Relaxed structures from a DFT study of the etch step *Ti + *Br → TiBr(g) (the Ti is an adatom, and takes Br from the terrace) on Ti(0001) with 0.8 Br per nm² on its terrace

They can include metastable forms and reference structures, such as a clean host or a free molecule. Learned potentials proposed many of the starting structures, and made any amorphous part.

A slab (1 Br and 65 Ti atoms, net moment 6 μB), relaxed in r2SCAN+rVV10 with the first 32 atoms held:
66
Lattice="11.7103 0 0 -5.8552 10.1414 0 0 0 22.5" pbc="T T F"
Ti 0 1.69 6
Ti 2.928 1.69 6
Ti 5.855 1.69 6
Ti 8.783 1.69 6
Ti -1.464 4.226 6
Ti 1.464 4.226 6
Ti 4.391 4.226 6
Ti 7.319 4.226 6
Ti -2.928 6.761 6
Ti 0 6.761 6
Ti 2.928 6.761 6
Ti 5.855 6.761 6
Ti -4.391 9.296 6
Ti -1.464 9.296 6
Ti 1.464 9.296 6
Ti 4.391 9.296 6
Ti 1.464 0.845 8.313
Ti 4.391 0.845 8.313
Ti 7.319 0.845 8.313
Ti 10.246 0.845 8.313
Ti 0 3.381 8.313
Ti 2.928 3.381 8.313
Ti 5.855 3.381 8.313
Ti 8.783 3.381 8.313
Ti -1.464 5.916 8.313
Ti 1.464 5.916 8.313
Ti 4.391 5.916 8.313
Ti 7.319 5.916 8.313
Ti -2.928 8.451 8.313
Ti 0 8.451 8.313
Ti 2.928 8.451 8.313
Ti 5.855 8.451 8.313
Ti 2.928 1.565 10.633
Ti 1.346 4.284 10.645
Ti 4.478 4.291 10.646
Ti 0.056 1.73 10.794
Ti 5.8 1.714 10.769
Ti 8.777 1.699 10.774
Ti -1.476 4.193 10.802
Ti 7.323 4.212 10.802
Ti 2.936 6.684 10.793
Ti -2.939 6.751 10.78
Ti 0.024 6.79 10.8
Ti -4.436 9.311 10.794
Ti -1.421 9.299 10.779
Ti 1.453 9.299 10.758
Ti 4.404 9.296 10.767
Ti 5.834 6.784 10.855
Ti 2.907 3.372 12.567
Ti 2.913 8.423 12.913
Ti -2.916 8.488 12.927
Ti 1.519 0.929 13.033
Ti 4.331 0.917 13.014
Ti 7.28 0.864 12.954
Ti 10.275 0.864 12.951
Ti 0.08 3.396 13.045
Ti 5.758 3.362 12.988
Ti 8.772 3.374 13.004
Ti 1.508 5.825 13.03
Ti -1.446 5.91 12.969
Ti 0.012 8.462 13.001
Ti 4.343 5.806 13.126
Ti 7.325 5.9 13.058
Ti 5.849 8.492 13.073
Ti 2.918 3.297 14.868
Br 5.845 6.782 15.118

A slab (1 Br and 65 Ti atoms, net moment 6.4 μB), relaxed in r2SCAN+rVV10 with the first 32 atoms held:
66
Lattice="11.7103 0 0 -5.8552 10.1414 0 0 0 22.5" pbc="T T F"
Ti 0 1.69 6
Ti 2.928 1.69 6
Ti 5.855 1.69 6
Ti 8.783 1.69 6
Ti -1.464 4.226 6
Ti 1.464 4.226 6
Ti 4.391 4.226 6
Ti 7.319 4.226 6
Ti -2.928 6.761 6
Ti 0 6.761 6
Ti 2.928 6.761 6
Ti 5.855 6.761 6
Ti -4.391 9.296 6
Ti -1.464 9.296 6
Ti 1.464 9.296 6
Ti 4.391 9.296 6
Ti 1.464 0.845 8.313
Ti 4.391 0.845 8.313
Ti 7.319 0.845 8.313
Ti 10.246 0.845 8.313
Ti 0 3.381 8.313
Ti 2.928 3.381 8.313
Ti 5.855 3.381 8.313
Ti 8.783 3.381 8.313
Ti -1.464 5.916 8.313
Ti 1.464 5.916 8.313
Ti 4.391 5.916 8.313
Ti 7.319 5.916 8.313
Ti -2.928 8.451 8.313
Ti 0 8.451 8.313
Ti 2.928 8.451 8.313
Ti 5.855 8.451 8.313
Ti 2.934 1.576 10.638
Ti 1.357 4.279 10.634
Ti 4.488 4.305 10.649
Ti 0.058 1.725 10.771
Ti 5.793 1.723 10.786
Ti 8.779 1.706 10.76
Ti -1.481 4.197 10.808
Ti 7.331 4.192 10.782
Ti 2.926 6.695 10.821
Ti -2.914 6.766 10.769
Ti 0.019 6.781 10.791
Ti 5.824 6.796 10.829
Ti -4.435 9.293 10.792
Ti -1.432 9.318 10.8
Ti 1.473 9.289 10.754
Ti 4.398 9.286 10.809
Ti 2.923 3.385 12.572
Ti 7.289 0.855 12.935
Ti 10.275 0.899 12.935
Ti 7.331 5.896 12.942
Ti 1.521 0.923 13.011
Ti 4.334 0.933 13.047
Ti 0.088 3.385 13.024
Ti 5.761 3.395 13.017
Ti 8.772 3.366 13.006
Ti 1.474 5.799 13.015
Ti -1.445 5.911 12.981
Ti 2.885 8.444 13.007
Ti -2.929 8.475 12.961
Ti 0.016 8.459 12.983
Ti 4.365 5.802 13.095
Ti 5.89 8.484 13.078
Ti 2.901 3.31 14.875
Br 4.359 7.612 15.064

A molecule (1 Br and 1 Ti atoms, net moment 3 μB), relaxed in r2SCAN+rVV10:
2
pbc="F F F"
Ti -0.055 -1.177 -0.213
Br 0.055 1.177 0.213

A slab (1 Br and 65 Ti atoms, net moment 6.1 μB), relaxed in r2SCAN+rVV10 with the first 32 atoms held:
66
Lattice="11.7103 0 0 -5.8552 10.1414 0 0 0 22.5" pbc="T T F"
Ti 0 1.69 6
Ti 2.928 1.69 6
Ti 5.855 1.69 6
Ti 8.783 1.69 6
Ti -1.464 4.226 6
Ti 1.464 4.226 6
Ti 4.391 4.226 6
Ti 7.319 4.226 6
Ti -2.928 6.761 6
Ti 0 6.761 6
Ti 2.928 6.761 6
Ti 5.855 6.761 6
Ti -4.391 9.296 6
Ti -1.464 9.296 6
Ti 1.464 9.296 6
Ti 4.391 9.296 6
Ti 1.464 0.845 8.313
Ti 4.391 0.845 8.313
Ti 7.319 0.845 8.313
Ti 10.246 0.845 8.313
Ti 0 3.381 8.313
Ti 2.928 3.381 8.313
Ti 5.855 3.381 8.313
Ti 8.783 3.381 8.313
Ti -1.464 5.916 8.313
Ti 1.464 5.916 8.313
Ti 4.391 5.916 8.313
Ti 7.319 5.916 8.313
Ti -2.928 8.451 8.313
Ti 0 8.451 8.313
Ti 2.928 8.451 8.313
Ti 5.855 8.451 8.313
Ti -0.109 6.818 10.622
Ti 3.037 6.818 10.622
Ti 1.464 4.108 10.659
Ti -0.031 1.705 10.79
Ti 2.958 1.705 10.791
Ti 5.871 1.672 10.783
Ti 8.767 1.674 10.784
Ti 7.319 4.235 10.772
Ti -1.407 4.252 10.793
Ti 4.334 4.252 10.792
Ti -2.937 6.729 10.81
Ti 5.864 6.728 10.81
Ti 1.464 9.227 10.824
Ti -4.391 9.295 10.786
Ti -1.45 9.313 10.786
Ti 4.378 9.313 10.786
Ti 1.463 5.931 12.554
Ti 4.387 0.845 12.977
Ti 7.319 0.798 13.043
Ti 10.251 0.846 12.977
Ti 1.463 0.869 12.963
Ti 0.043 3.447 13.049
Ti 2.884 3.448 13.05
Ti 5.831 3.392 12.956
Ti 8.807 3.393 12.957
Ti -1.346 5.923 13.031
Ti 4.274 5.922 13.031
Ti 7.319 5.896 13.015
Ti 0.005 8.333 13.043
Ti 2.924 8.333 13.043
Ti -2.908 8.438 12.98
Ti 5.837 8.438 12.98
Ti 1.468 6.3 14.843
Br 1.464 9.053 15.204

A slab (1 Br and 65 Ti atoms, net moment 6.4 μB), relaxed in r2SCAN+rVV10 with the first 32 atoms held:
66
Lattice="11.7103 0 0 -5.8552 10.1414 0 0 0 22.5" pbc="T T F"
Ti 0 1.69 6
Ti 2.928 1.69 6
Ti 5.855 1.69 6
Ti 8.783 1.69 6
Ti -1.464 4.226 6
Ti 1.464 4.226 6
Ti 4.391 4.226 6
Ti 7.319 4.226 6
Ti -2.928 6.761 6
Ti 0 6.761 6
Ti 2.928 6.761 6
Ti 5.855 6.761 6
Ti -4.391 9.296 6
Ti -1.464 9.296 6
Ti 1.464 9.296 6
Ti 4.391 9.296 6
Ti 1.464 0.845 8.313
Ti 4.391 0.845 8.313
Ti 7.319 0.845 8.313
Ti 10.246 0.845 8.313
Ti 0 3.381 8.313
Ti 2.928 3.381 8.313
Ti 5.855 3.381 8.313
Ti 8.783 3.381 8.313
Ti -1.464 5.916 8.313
Ti 1.464 5.916 8.313
Ti 4.391 5.916 8.313
Ti 7.319 5.916 8.313
Ti -2.928 8.451 8.313
Ti 0 8.451 8.313
Ti 2.928 8.451 8.313
Ti 5.855 8.451 8.313
Ti 2.92 1.571 10.633
Ti 1.368 4.289 10.638
Ti 4.508 4.269 10.648
Ti 0.06 1.724 10.772
Ti 5.799 1.723 10.821
Ti 8.777 1.701 10.808
Ti -1.487 4.188 10.792
Ti 7.334 4.181 10.829
Ti 2.925 6.692 10.785
Ti -2.916 6.77 10.769
Ti 0.034 6.778 10.8
Ti 5.832 6.789 10.782
Ti -4.424 9.296 10.808
Ti -1.436 9.302 10.792
Ti 1.462 9.308 10.755
Ti 4.403 9.285 10.761
Ti 2.929 3.374 12.572
Ti 10.308 0.845 12.934
Ti 7.308 5.937 12.943
Ti 2.921 8.42 12.935
Ti 7.291 0.813 13.007
Ti 1.513 0.92 13.025
Ti 4.296 0.914 13.014
Ti 0.098 3.393 13.012
Ti 1.511 5.825 13.044
Ti 4.357 5.827 13.016
Ti -1.444 5.903 12.96
Ti 5.838 8.449 13.007
Ti -2.922 8.47 12.98
Ti 0.015 8.462 12.984
Ti 5.743 3.414 13.095
Ti 8.829 3.394 13.078
Ti 2.862 3.395 14.873
Br 7.307 2.506 15.064

A slab (1 Br and 65 Ti atoms, net moment 6 μB), relaxed in r2SCAN+rVV10 with the first 32 atoms held:
66
Lattice="11.7103 0 0 -5.8552 10.1414 0 0 0 22.5" pbc="T T F"
Ti 0 1.69 6
Ti 2.928 1.69 6
Ti 5.855 1.69 6
Ti 8.783 1.69 6
Ti -1.464 4.226 6
Ti 1.464 4.226 6
Ti 4.391 4.226 6
Ti 7.319 4.226 6
Ti -2.928 6.761 6
Ti 0 6.761 6
Ti 2.928 6.761 6
Ti 5.855 6.761 6
Ti -4.391 9.296 6
Ti -1.464 9.296 6
Ti 1.464 9.296 6
Ti 4.391 9.296 6
Ti 1.464 0.845 8.313
Ti 4.391 0.845 8.313
Ti 7.319 0.845 8.313
Ti 10.246 0.845 8.313
Ti 0 3.381 8.313
Ti 2.928 3.381 8.313
Ti 5.855 3.381 8.313
Ti 8.783 3.381 8.313
Ti -1.464 5.916 8.313
Ti 1.464 5.916 8.313
Ti 4.391 5.916 8.313
Ti 7.319 5.916 8.313
Ti -2.928 8.451 8.313
Ti 0 8.451 8.313
Ti 2.928 8.451 8.313
Ti 5.855 8.451 8.313
Ti 4.406 4.12 10.65
Ti 2.82 6.822 10.639
Ti 5.963 6.833 10.646
Ti 0.011 1.691 10.776
Ti 2.917 1.692 10.804
Ti 8.778 1.679 10.77
Ti -1.456 4.234 10.762
Ti 1.51 4.26 10.77
Ti 7.249 4.253 10.795
Ti -2.913 6.725 10.8
Ti -0.019 6.722 10.782
Ti 4.399 9.225 10.796
Ti -4.415 9.321 10.803
Ti -1.467 9.313 10.78
Ti 1.5 9.326 10.795
Ti 5.884 1.696 10.856
Ti 4.398 5.94 12.576
Ti 8.766 3.408 12.919
Ti 0.026 8.423 12.928
Ti 10.25 0.809 12.953
Ti 1.466 0.856 13.005
Ti 0.035 3.404 12.957
Ti 2.96 3.475 12.991
Ti -1.462 5.9 13.006
Ti 1.557 5.93 13.018
Ti 7.217 5.923 13.029
Ti -2.941 8.438 12.97
Ti 2.972 8.361 13.037
Ti 5.83 8.368 13.048
Ti 4.377 0.847 13.062
Ti 7.356 0.828 13.074
Ti 5.784 3.474 13.124
Ti 4.359 5.97 14.875
Br 5.88 1.685 15.12
